Calculated properties

GW (G0W0@PBE) gives Sc2O3 (Pbca) a theoretical minimum direct band gap of 6.175 eV. Measurements on Sc2O3 (bixbyite, Ia-3) find a band gap of 6.3 eV.